{"compound": "Ir", "space_group": "Fm-3m", "system": "cleavage through a sheet of La on Ir sites in the (111) plane, 3.91 La per nm² or 1 per 4 primitive cells of the plane, neutral cell, cut between atomic planes 2.22 Å apart, with La in the crystal before cleaving", "method": "r2SCAN", "remark": "r2SCAN probably overstates the clean faces' magnetism", "QTAIM atomic charge q(La) [e]": 1.30, "d_min(La-Ir) [angstrom]": 2.718, "sheet-normal dilatation [angstrom]": 0.31}
{"compound": "reaction intermediate of W(CH3)6 + Zn(C2H5)2 → W(C2H5)(CH3)5 + Zn(C2H5)(CH3) (ligand exchange, gas phase)", "system": "singlet, with both the old and the new bonds", "method": "PW6B95-D3(BJ)//ωB97X-D3(BJ)", "remark": "not checked against measurements", "enthalpy relative to the separated reactants at 298 K [kJ mol⁻¹]": -13.4}
{"compound": "grain-boundary diffusion of Mo in the Σ9 (114)[1-10] symmetric tilt boundary of bcc W", "method": "RPBE", "remark": "the same calculation in r2SCAN missed its lab check", "vacancy-mediated migration barrier of substitutional Mo on W sites along [1-10], as an Mo–vacancy pair [eV]": 1.89, "vacancy-mediated migration barrier of substitutional Mo on W sites along [22-1], as an Mo–vacancy pair [eV]": 1.89, "diffusion barrier of the Mo interstitial or interstitialcy along [1-10] [eV]": 0.94, "diffusion barrier of the Mo interstitial or interstitialcy along [22-1] [eV]": 1.57}
{"compound": "reaction HfCp2* + H* → Hf(Cp)* + CpH* on Si-terminated HfSi(210) (axes b < c < a)", "method": "harmonic transition-state theory on r2SCAN+rVV10//rev-vdW-DF2", "remark": "the same calculation in rev-vdW-DF2 missed its lab check on barriers; the saddle is only one stage's, and another may be higher; a lower path, on which other bonds change too, may exist; DFT didn't follow the whole path", "common logarithm of the rate constant of the forward reaction in s⁻¹ per site, at 200 °C and unit coverages": -2.6, "common logarithm of the rate constant of the forward reaction in s⁻¹ per site, at 300 °C and unit coverages": 0.3, "common logarithm of the rate constant of the forward reaction in s⁻¹ per site, at 400 °C and unit coverages": 2.3, "log10 of the reverse rate constant in s⁻¹ at 300 °C, per site at unit coverages": 5.5}
{"compound": "tetragonal HfSiO4", "space_group": "I41/amd", "system": "Cu replacing Hf (CuHf), charge +1, spin 2, about C1 symmetry, nucleus: Cu with 5 O at 1.93 to 2.06 Å, part of the defect and with the most spin", "method": "r2SCAN on HSE06 geometries", "remark": "not checked against measurements; a lower, rearranged state exists", "CQ(⁶³Cu) [MHz]": 10.9}
{"compound": "thermal ALD of CoSi2 on Co/Si-terminated CoSi2(110) using CoCl2(tmeda) followed by Si2H6", "system": "doses: 10 Pa for 2 s then 100 Pa for 10 s, with 5 s purges, tmeda: tetramethylethylenediamine", "method": "a mean-field microkinetic model on rev-vdW-DF2 (worse than guessing on published processes)", "remark": "this model missed its lab check; growth from the precursor alone may be false; the model has no sink for the precursor's carbon, so any that stays limits growth; some by-products' volatility is assumed; saturation is unsure, as dense layers rebuild the surface; self-limited growth, with solid C favoured; the amount may depend on the film's assumed reach", "net number of Co atoms deposited per unit area per cycle at 300 °C [atoms/nm²]": 18, "net number of Si atoms deposited per unit area per cycle at 300 °C [atoms/nm²]": 36, "net number of Co atoms deposited per unit area per cycle at 400 °C [atoms/nm²]": 19, "net number of Si atoms deposited per unit area per cycle at 400 °C [atoms/nm²]": 39}
{"compound": "the aqueous cleavage of the Si-O bond of Si(NH2)3-OSiH3 (a cluster model of silicon oxynitride) by HF with H3PO4", "system": "3 further explicit waters, etchant at 1 mol/L, its parts already together, associative path", "method": "ωB97M-V/SMD//B3LYP-D4", "remark": "this method missed its lab check; probably overstates the barrier, as another protonated group would leave first; a deeper minimum may come first, from which it would be higher", "ΔG‡ component at 25 °C from the electronic energy in vacuum [kJ mol⁻¹]": 171.3, "continuum solvation contribution to the Gibbs energy of activation at 25 °C [kJ mol⁻¹]": -68.6, "ZPE correction to the activation free energy at 25 °C [kJ mol⁻¹]": -7.8, "thermal correction to ΔH‡ at 25 °C (ZPE not included) [kJ mol⁻¹]": -2.0, "−TΔ‡S (25 °C) [kJ mol⁻¹]": 4.5}
{"compound": "non-crystalline In–Ga–Zn oxide with [In]:[Ga]:[Zn] = 4:2:3", "system": "O atom (bonded to 1 In, 2 Ga and 1 Zn; 2.70 Å from the defect) at an O vacancy with one H 2.2 Å away (charge -1; as H on metal; the missing O was bonded to 1 In, 1 Ga and 2 Zn; the metals nearest to the vacant site are Zn at 1.4 Å, Ga at 1.5 Å, Zn at 2.0 Å, In at 2.4 Å and Zn at 3.4 Å)", "method": "LAK on r2SCAN geometries", "remark": "such values missed their lab check; a learned potential made the glass; it may ionize in a larger cell; metals trap two of the electrons, and in HSE06 such forms are almost never as stable as charge +1", "¹⁷O quadrupole coupling constant (C_Q) [MHz]": 3.59}
{"compound": "α-quartz SiO2(0001) with 9.7 geminal silanols per nm²", "system": "reaction O-H* + AlMe3 → O-AlMe2* + CH4 (first ligand exchange), 1.44 nm² cell", "method": "HSE06-D3(BJ)//r2SCAN+rVV10", "remark": "not checked against measurements", "pre-reaction adsorption energy, negative when bound [eV]": -1.01, "reaction energy from separated reactants to separated products [eV]": -2.00, "reaction energy from separated reactants to separated products, best site found [eV]": -2.78, "E(adsorbed products) − E(separated reactants), before desorption [eV]": -2.18, "desorption energy of the gaseous product [eV]": 0.18}
{"compound": "hydroxylated β-Ga2O3(010), with 5.8 terminal OH and 5.8 bridging OH per nm²", "system": "Ga atom (in C4H10GaO; bonded to O and C, and to 2 O of the surface) of the adsorbed product of the step O-GaEt2* + N2O → O-GaEt(OEt)* + N2 (earlier: GaEt3 binds at O-H and loses Et as C2H6), coverage 0.73 per nm²", "method": "PBEsol ΔSCF on r2SCAN+rVV10 geometries", "remark": "its lab check passed, but had no case like this; its calibration, in a metal, may not carry over; the product may have lower forms", "EB(Ga 2p3/2) (adsorbate-free surface E_vac = 0, calibrated to one experimental line) [eV]": 1122.69}
{"compound": "reactant complex of the gas-phase reaction Si(CH3)2(N(CH3)2)2 + Si(OH)3(Si(OH)3) → Si(CH3)2(N(CH3)2)(Si(OH)3) + Si(OH)3(N(CH3)2)", "system": "singlet; second reactant: a molecular model of an oxygen vacancy, which is an Si-Si bond; surface modeled: silica", "method": "ωB97X-D3(BJ)", "ΔS with respect to the free reactants at 298 K and 1 bar [J/(mol K)]": -211.9, "Hirshfeld charge of the first reactant fragment [e]": 0.22}
{"compound": "GaAs", "system": "As antisite on the Ga site adjacent to O replacing As (AsGa–OAs), charge 0, spin 1/2, about C3v symmetry, nucleus: Ga with 1 O at 1.98 Å and 3 As at 2.45 to 2.51 Å, 3.82 Å from the atom with the most spin, mean of 3 alike", "method": "HSE06", "remark": "this charge is never the stable one; the cell is far too small for this state; the isotropic part lacks core polarization", "A_iso(⁶⁹Ga) [MHz]": 430, "⁶⁹Ga anisotropic hyperfine parameter b (A∥ = a + 2b) [MHz]": 6.29}
{"compound": "adsorbed SiH3Cl → adsorbed SiH2Cl + adsorbed H on Co/Si-terminated CoSi(100) bearing 3.2 Me-amd ligands per nm²", "system": "1.56 nm² cell, Me-amd: N,N'-dimethylacetamidinate", "method": "harmonic transition-state theory on rev-vdW-DF2", "remark": "this method missed its lab check on clean surfaces' barriers; the layer rearranges into a lower form than its reference; the layer has a lower arrangement that the search missed; the surface itself rearranges; the layer rearranges into a higher form than its reference, and a lower one may exist", "log10 of the reverse rate constant in s⁻¹ at 300 °C, per site at unit coverages": 6.4}
{"compound": "HF-covered 4H-SiC(11-20) (7.5 HF per nm², starting from the bare surface)", "system": "reaction HF(g) → HF(surface, split or whole), 1.07 nm² cell", "method": "HSE06//r2SCAN+rVV10", "remark": "r2SCAN+rVV10 missed its lab check on metals", "ΔEr averaged over coverage from 0 to this value [eV]": -3.86, "incremental reaction energy, averaged from 3.7 per nm² up to this coverage [eV]": -3.85}
{"compound": "hydrogenated amorphous silicon carbide (SiC:H) with 42% H (modelled as Si40C44H60)", "system": "reaction Si-Si + CH3OH → Si-OCH3 + H-Si of one molecule with one Si-Si bond, at one 2.38 Å bond picked as typical, with the attacked Si bonded to 3 C and 1 Si, and the leaving Si to 3 C and 1 Si at angles of 97°, 109° and 115° to the bond", "method": "rev-vdW-DF2 on r2SCAN+rVV10 geometries", "remark": "barely checked against measurements; the glass is a bond-switching model; other bonds change too; probably about 0.2 eV too low, to judge by coupled cluster on molecules", "TS energy (relative to the isolated molecule and bare glass) [eV]": 2.49, "reaction barrier measured from the molecule's most stable state beside the bond [eV]": 3.14}
{"compound": "GaP", "system": "Hg replacing Ga (HgGa), net spin 1 μB at charge 0 and 0 μB at charge -1", "method": "DD-r2SCAN", "remark": "depends on the cell's size; from an extrapolated curve; such barriers missed their lab check, and real ones can be far lower", "classical h⁺ capture barrier (CCD curve crossing, q_initial = -1) [eV]": 0.21}
{"compound": "bixbyite In2O3", "space_group": "Ia-3", "system": "Ti on In's site next to a vacancy of In, charge -2, on the In site with 6 O at 2.18 Å and the In site with 6 O at 2.13 to 2.23 Å, atom: O with 3 In at 2.04 to 2.13 Å, 2.5 Å from the defect", "method": "r2SCAN", "net Bader charge on O in the ground state [e]": -1.25, "Δq_Bader(O) relative to the pristine bulk [e]": 0.04}
{"compound": "reaction intermediate of Pt(CH2CHCH2)2 + Si2H6 → PtH(CH2CHCH2) + CH2CHCH2SiH2SiH3 (ligand exchange, gas phase)", "system": "singlet, whose only reacting bonds are the old Pt-C and the new Pt-H", "method": "PBE0-D3(BJ)//ωB97X-D3(BJ)", "remark": "not checked against measurements", "enthalpy relative to the separated reactants at 298 K [kJ mol⁻¹]": -25.6}
{"compound": "Ti adatom on Zr(0001)", "method": "PBEsol", "remark": "the same calculation in r2SCAN+rVV10 missed its lab check on barriers", "hopping barrier along the easiest diffusion direction [eV]": 0.055}
{"compound": "a shorted capacitor of polar (Pca21) ZrO2 (001) between W(110) electrodes", "system": "8 cation planes thick, bcc W strained to fit the film, abrupt single-domain model, polarization counted from cubic fluorite, with 1/2 F added for each outermost cation at its top interface, polarized toward the top interface", "method": "TASK on r2SCAN+rVV10 geometries", "remark": "not checked against measurements", "internal electric field along the film normal (positive along the polarization) [MV/cm]": 1.0}
{"compound": "reduced-density amorphous InGaZnO4 (ρ = 5.24 g cm⁻³)", "system": "In atom (neighbours O at 2.09, 2.14, 2.15, 2.19, 2.25 and 2.36 Å; nearest metal Ga at 2.97 Å; 5.24 Å from the defect) at an O vacancy holding one H (charge 0; as H on metal; the missing O was bonded to 1 In and 2 Zn; nearest metals Zn at 1.6 Å, Zn at 2.0 Å, In at 2.1 Å, Zn at 3.8 Å and In at 4.0 Å)", "method": "LAK on r2SCAN geometries", "remark": "a learned potential made the glass; it may ionize in a larger cell; this form is never the stable one in HSE06", "s-orbital spin population in the atom's PAW sphere [electrons]": 0.008, "atomic p spin population (PAW sphere) [electrons]": 0.003, "d-projected spin population within the atomic PAW sphere [electrons]": 0.001}
{"compound": "monoclinic ZrO2(-111) hydroxylated to 4.5 bridged OH groups/nm²", "system": "O atom (bonded to C and Hf, and to Zr of the surface; one of 2 alike) of intact adsorbed Hf(OMe)4, coverage 0.75 per nm²", "method": "HSE06 ΔSCF on r2SCAN+rVV10 geometries", "remark": "not checked against measurements; a bond of the surface opens", "O 1s CLS vs. the central O of C–O–Hf in gaseous Hf(OMe)4 [eV]": -0.66}
{"compound": "Ni(dmap)2 adsorbed on Ni/Si-terminated NiSi(111) precovered with 3.9 CH3 per nm²", "system": "1.54 nm² cell, dmap: 1-dimethylamino-2-propoxide", "method": "rev-vdW-DF2", "remark": "a bond is so stretched that an adsorbate may be little more than its pieces", "net Bader charge of the adsorbate [e]": -1.67, "ΔΦ (after minus before adsorption) [eV]": -0.87, "upper end of the adsorbate's harmonic vibrational spectrum [cm^-1]": 3066}
{"compound": "gaseous LuI2", "system": "name: lutetium diiodide", "method": "binary-encounter-Bethe (BEB) theory on G0W0 levels//ωB97X-D3(BJ)", "remark": "not checked against measurements", "maximum total EI cross section [Å²]": 16.0, "peak position of the electron-impact ionization cross section [eV]": 56}